Simulation summary

Formula, Symmetry, System, Method, Remark, Result
trigonal HfTaGaC, "P-3m1, trigonal", -1% biaxial strain in the (11-20) plane, HSE06, -, D(E) averaged from about 0.2 eV below to about 0.2 eV above E_F 0.241 states/eV per atom; elastic strain energy 3.636 meV atom⁻¹; half-trace of the in-plane stress tensor (compression negative) -3.933 GPa
orthorhombic ordered In0.5Al0.5Sb, "Pmn21, orthorhombic", -, r2SCAN, -, calculated E_g 0.8 eV
rhombohedral Y2LuAlO6, "R-3, rhombohedral", +1% biaxial strain in the (10-10) plane, PBEsol, -, wavenumber of the lowest-lying optical phonon at the Brillouin zone centre (negative if imaginary) 133.5 1/cm; average ε_∞ 4.301; orientationally averaged refractive index in the long-wavelength limit 2.074
tetragonal dilithium oxide (Li2O), "P42/mnm, tetragonal", "-3.6% biaxial strain in the (110) plane, other dimensions held", PBE0, -, calculated minimum direct band gap 5.787 eV
SrZnC2O6, R-3, -, BEEF-vdW, -, average volume per atom 12 Å^3/atom
monoclinic TlAlPAs, "Cc, monoclinic", -, WC, -, average volume per atom 25 Å^3/atom
tetragonal Ca2Sc2Si2O, "I4/mmm, tetragonal", -, sX-LDA, -, calculated E_g 0.0 eV
cubic Mg3NSb, "Pm-3m, cubic", at 15 GPa, PBEsol, -, average volume per atom 14 Å^3/atom
trigonal LuScCu2O4, "P-3m1, trigonal", -, r2SCAN, -, ρ 6.273 g/cm^3; average nearest-neighbor distance 1.906 angstrom; length of lattice vector a 3.324 angstrom; c-axis length 11.37 angstrom; ⟨d⟩ from the Lu site to its 6 NNs 2.202 angstrom
monoclinic IrSnSe4, "C2/m, monoclinic", -, vdW-DF-cx, -, average volume per atom 23 Å^3/atom
rhombohedral Mg3BeS2Se2, "R3m, rhombohedral", -, PBEsol, -, harmonic average of the effective mass of holes over crystal directions 0.580 mₑ; arithmetic mean of the Voigt and Reuss shear moduli 15.54 GPa; Young's modulus E in the Hill approximation 42.72 GPa; second-order elastic constant C11 76.52 GPa; second-order elastic constant C12 44.45 GPa
L10 MnPd, P4/mmm, -, r2SCAN, not the ground state; doubtful, mean magnitude of the group velocity on the Fermi surface 6.692 10⁵ m/s